First-principles data

monoclinic HfO2 [P21/c], Ba on Hf's site next to a vacancy of O by HSE06 -> μ_spin(q = 0) 0 μB, μ_spin(q = -1) 1 μB, μ_spin(q = -2) 0 μB, μ_spin(q = -3) 1 μB